DFT results

borophosphosilicate glass (Si$_{28}$B$_{6}$P$_{4}$O$_{75}$, B:P:Si = 3:2:14), reaction P-O + H2O → P-OH + H-O of one molecule with one P-O bond, at one 1.58 Å bond picked for a low transition state, with the attacked P bonded to 4 O, and the leaving O to 1 P and 1 Si at an angle of 131° to the bond, in the product / r2SCAN+rVV10 (remark: the glass is a bond-switching model) / P(attacked)–O(leaving) distance: 3.13 Å / internuclear distance r between the attacked phosphorus and the oxygen of the attacking molecule: 1.57 Å / r(O_mol···H_transferred): 4.00 Å / distance between the leaving O and the transferred H: 0.98 Å
amorphous phosphosilicate with a 1:8 phosphorus-to-silicon atom ratio (represented by Si$_{32}$P$_{4}$O$_{74}$), reaction P-O + HCl → P-Cl + H-O of one molecule with one P-O bond, initial state with the molecule next to a single representative bond, d(P–O) = 1.57 Å, ∠P–O–Si = 134°, attacked P bonded to 4 O, leaving O to 1 P + 1 Si / r2SCAN+rVV10 (remark: the glass is a bond-switching model) / P(attacked)–O(leaving) distance: 1.57 Å / internuclear distance r between the attacked phosphorus and the chlorine of the attacking molecule: 4.94 Å / r(Cl_mol···H_transferred): 1.30 Å / distance between the leaving O and the transferred H: 4.01 Å